With HSE06 hybrid DFT, we obtain for CoPt₂Cu [P4/mmm, No. 123] a bulk elastic modulus of 185 GPa.
With PET-OMat-S (machine-learned potential), we obtain for MgCdZn₂Se₄ [Pmm2, No. 25] a bulk elastic modulus of 49 GPa.
With HSE06 hybrid DFT, we obtain for MgNi₃Ag₂ [P-3m1, No. 164] a bulk elastic modulus of 121 GPa.
With GGA-PBEsol, we obtain for CsSnTe2S [P1] a bulk elastic modulus of 15 GPa.
Calculations on Hf₃Zn₂In [P4/mmm, No. 123] with GGA-PBEsol yield a bulk elastic modulus of 115 GPa.
With GGA-PBEsol, we obtain for FrAgCuPo2 [I-4m2] a bulk elastic modulus of 26 GPa.
Calculations on Hf₂NbInC [P4/mmm, No. 123] with PET-OMat-S (machine-learned potential) yield a bulk elastic modulus of 146 GPa.
With GGA-PBEsol, we obtain for ZrGeTe [P4/nmm, No. 129] a bulk elastic modulus of 100 GPa.
Calculations on In2AlAs2Sb [P3m1] with HSE06 hybrid DFT yield a bulk elastic modulus of 56 GPa.
Calculations on ZnSnO₃ [R32, No. 155] with GGA-PBEsol yield a bulk elastic modulus of 171 GPa.
Calculations on Hg2GeTe4 [I-4] with MACE-MPA-0+D3(BJ) (machine-learned potential) yield a bulk elastic modulus of 28 GPa.
With DFT-LDA, we obtain for Hg4Se3Te [Amm2] a bulk elastic modulus of 54 GPa.
Calculations on CoPdAgIn [Pmmm, No. 47] with GGA-PBEsol (remark: doubtful: it relaxed to a cell whose proportions differ from the given one's by over 8%) yield a bulk elastic modulus of 147 GPa.
With MACE-MPA-0 (machine-learned potential), we obtain for Mn₂NiPt₉ [P-3m1, No. 164] a bulk elastic modulus of 235 GPa.
With HSE06 hybrid DFT, we obtain for NbRuIrCo [Pmmm, No. 47] a bulk elastic modulus of 305 GPa.
Calculations on Fe₆Al₃V₂Si [Cmmm, No. 65] with MACE-MPA-0 (machine-learned potential) yield a bulk elastic modulus of 190 GPa.
With GGA-PBEsol, we obtain for BeZnCd2SeTe3 [Amm2] a bulk elastic modulus of 50 GPa.
Calculations on KRhSe₂ [P-3m1, No. 164] with PET-OMat-S (machine-learned potential) yield a bulk elastic modulus of 52 GPa.
With EAM (force field), we obtain for Ta₅Mo₃ [P4/mmm, No. 123] a bulk elastic modulus of 210 GPa.
Calculations on Pb₅CdS₆ [C2/m, No. 12] with PET-OMAD-S (machine-learned potential) yield a bulk elastic modulus of 56 GPa.
With PET-OMat-S (machine-learned potential), we obtain for Mo₆Ge₂P [P-62m, No. 189] a bulk elastic modulus of 222 GPa.
Calculations on RbBaF₃ [R3c, No. 161] with GGA-PBEsol yield a bulk elastic modulus of 31 GPa.
Calculations on LaRu [P6₃/mmc, No. 194] with GGA-PBEsol yield a bulk elastic modulus of 94 GPa.
Calculations on MgAgP [P4/nmm, No. 129] with PET-MAD-S 1.6 (machine-learned potential) yield a bulk elastic modulus of 83 GPa.
Calculations on TaNb₅ [Cmmm, No. 65] with HSE06 hybrid DFT yield a bulk elastic modulus of 186 GPa.
With GGA-PBEsol, we obtain for CaLa₂Zn₃ [P4/mmm, No. 123] a bulk elastic modulus of 45 GPa.
With HSE06 hybrid DFT, we obtain for AgSbF6 [R-3] a bulk elastic modulus of 4 GPa.
Calculations on LaNiGe₂Sn [I4mm, No. 107] with PET-OMat-S (machine-learned potential) yield a bulk elastic modulus of 79 GPa.
Calculations on Cd2Zn4TeSSe4 [P1] with PET-OMAD-S (machine-learned potential) yield a bulk elastic modulus of 57 GPa.
Calculations on PbZn₃Hg₂S₅Se [Cm, No. 8] with GGA-PBEsol yield a bulk elastic modulus of 53 GPa.
With HSE06+D3(BJ), we obtain for Sn2Pt2S6TeSe [Cm] a bulk elastic modulus of 50 GPa.
Calculations on KRbBi₂S₄ [C2, No. 5] with PET-OMAD-S (machine-learned potential) yield a bulk elastic modulus of 18 GPa.